We ran r²SCAN on an O atom (bonded to 2 In and 1 Ga; to 3 In and 1 Ga without the defect; 2.60 Å from the defect) at an O vacancy (charge +2; the missing O was bonded to 1 In, 1 Ga and 1 Zn; nearest metals Ga at 2.1 Å, In at 2.5 Å, Zn at 2.5 Å, In at 3.3 Å and Ga at 3.4 Å) in low-density amorphous InGaZnO4 (4.75 g/cm³) (remark: not checked against measurements; a learned potential made the glass; without the cell's charged background, about 0.2 eV higher per unit of positive charge; with the core hole its sign may differ) and found that its initial-state O 1s binding-energy shift (relative to its element's mean in the defect-free film) is -0.16 eV and its initial-state O 1s binding-energy shift (relative to the same atom without the defect) is 0.09 eV.